DFT results

We ran vdW-DF2 on Mo(CO)6(ads) on clean Ta(110) (coverage 0.81 per nm², intact) and found that its length of the shortest adsorbate-to-surface Mo-Ta bond is 2.86 Å.